1. EuAu$_2$Al$_2$ in P4/nmm, #129: r2SCAN meta-GGA largest spin moment within a sphere 6.82 μB
2. Ba$_4$SnF$_{10}$ in I4/m, #87: r2SCAN meta-GGA distance to the next valence band 2.09 eV
3. MnPt6Sn in P4/mmm: r2SCAN meta-GGA magnetisation 0.47 T, spin polarisation at Fermi level 9 %
4. Sc$_6$Ir$_5$Sn in Immm, #71: r2SCAN meta-GGA width of hyperbolic range 0.00 eV, mean interband ε2 from 800 to 2500 nm 59
5. CuMg6ZnO8 in P4/mmm: r²SCAN+U energy above hull 39 meV/atom, density 4.46 g/cm³
6. LiInMo$_3$O$_8$ in P3m1, #156: r²SCAN+SOC r2SCAN gap with the coupling 1.73 eV
7. La3Ni2Rh6Pt in R-3m: r2SCAN meta-GGA width of hyperbolic range 0.00 eV, mean interband ε2 from 800 to 2500 nm 58
8. Sc8AgGa2 in C2/m: r2SCAN meta-GGA net moment 0.0 μB per atom
9. Li$_8$Sb$_2$Te in Immm, #71: r2SCAN meta-GGA hole mass (along a) 0.21 m_e, hole mass (along b) 0.70 m_e, hole mass (along c) 29 m_e
10. W2FeB2 in P4/mbm: r2SCAN meta-GGA volume 11 Å³ per atom
11. KCuZrCl$_6$ in P-31c, #163: r²SCAN+rVV10 mean Bader charge (K) 0.87 e, mean Bader charge (Cu) 0.73 e, mean Bader charge (Zr) 2.45 e, mean Bader charge (Cl) -0.68 e
12. La$_2$GaP in Cmcm, #63: r²SCAN+rVV10 band centre from the Fermi level (filled shells, Ga 4p) -1.40 eV, electrons per atom (filled shells, P 3p) 3.8, band centre from the Fermi level (filled shells, P 3p) -2.34 eV
13. C$_4$H$_{16}$N$_2$O$_{10}$ in P-1, #2: r²SCAN+rVV10 electron mass (at 9° from [01−1]) 1.9 m_e, electron mass (at 15° from [1−1−1]) 4.2 m_e, electron mass (at 19° from a) 7.8 m_e
14. Ba7PtAu4 in Cm: r2SCAN meta-GGA mean Bader basin volume (Ba) 34.3 Å³, mean Bader basin volume (Pt) 43.3 Å³, mean Bader basin volume (Au) 47.9 Å³
15. CaLaPS in R3m, #160: r²SCAN+rVV10 energy above hull 77 meV/atom, cohesive energy 5.34 eV/atom, density 3.91 g/cm³
16. LaYCuGa in F-43m, #216: r2SCAN meta-GGA states at the Fermi level 0.68 per eV per atom
17. Sr$_{16}$Mn$_8$O$_{29}$ in P1, #1: r²SCAN+U elastic constant (C45) 4.0 GPa, elastic constant (C46) -0.2 GPa, elastic constant (C56) 0.6 GPa
18. Y$_3$Mo$_2$N$_6$ in I4/mmm, #139: r2SCAN meta-GGA wavelength (dip in reflectance) 630 nm, reflectance (dip in reflectance) 19 %
19. VMo$_4$ in R-3m, #166: r2SCAN meta-GGA width of hyperbolic range 0.00 eV, mean interband ε2 from 800 to 2500 nm 35
20. BaAuIn$_4$ in Cmcm, #63: r2SCAN meta-GGA states at the Fermi level 0.29 per eV per atom
21. V$_2$CoNi in P4/mmm, #123: r2SCAN meta-GGA nearest neighbours (V–Co) 2.54 Å, nearest neighbours (V–Ni) 2.54 Å
22. Ba$_4$Ag$_2$O in P2$_1$/m, #11: r2SCAN meta-GGA states at the Fermi level per eV per atom of its element (Ba 5d) 0.57, states at the Fermi level per eV per atom of its element (Ag 4d) 0.013, states at the Fermi level per eV per atom of its element (O 2p) 0.045
23. ordered LaIn$_{2.5}$Ga$_{0.5}$ in Amm2, #38: r2SCAN meta-GGA plasma frequency 3.60 eV, rms Fermi velocity 6.25 ×10⁵ m/s, resistivity times mean free path 25.6 ×10⁻¹⁶ Ω m², lowest plasma frequency 2.77 eV, highest plasma frequency 4.81 eV, resistivity times mean free path along best axis 15.1 ×10⁻¹⁶ Ω m²
24. LaScMgSn$_2$ in I-4m2, #119: r2SCAN meta-GGA field gradient Vzz (La) -0.55 ×10²¹ V/m², field gradient's asymmetry (La) 0.00, quadrupole coupling size (La) 2.75 MHz, highest NQR line (La) 0.589 MHz, field gradient Vzz (Sc) -1.49 ×10²¹ V/m², field gradient's asymmetry (Sc) 0.00
25. BiMgO$_3$ in R3, #146: r2SCAN meta-GGA r2SCAN gap without the coupling 1.25 eV
26. Y$_3$MgAg$_3$In$_2$ in Amm2, #38: r2SCAN meta-GGA electrons per atom (filled shells, Y 4d) 2.1, band centre from the Fermi level (filled shells, Y 4d) -1.83 eV, electrons per atom (filled shells, Ag 4d) 9.7, band centre from the Fermi level (filled shells, Ag 4d) -5.37 eV, electrons per atom (filled shells, In 5s) 1.3, band centre from the Fermi level (filled shells, In 5s) -5.81 eV
27. Cu$_4$Zn$_2$Ga$_3$ in C2/m, #12: r2SCAN meta-GGA energy of formation 0.0 eV per atom
28. Ba3U2O7 in C2: r²SCAN+U sizes of spin moments (with spin-orbit coupling, U) 1.54 μB, net spin moment (with spin-orbit coupling) 3.79 μB per formula unit
29. Ru(Se$_2$O$_5$)(SeO$_4$) in Cc, #9: r2SCAN meta-GGA shear modulus 20.4 GPa, Young's modulus 51.6 GPa, Poisson ratio 0.27, density 4.07 g/cm³, hydrostatic bulk modulus 35.5 GPa, universal anisotropy index 2.0
30. Nb4Co2In5 in P2/m: r2SCAN meta-GGA net moment 0.0 μB per atom
31. Pd$_8$AgGa$_2$ in C2/m, #12: r2SCAN meta-GGA reflectance (450 nm) 55 %, reflectance (550 nm) 60 %, reflectance (633 nm) 63 %, reflectance (650 nm) 64 %
32. MnNbO$_4$ in P2/c, #13: HSE06 hybrid DFT sizes of the largest moments within atomic spheres (Mn) 3.31 μB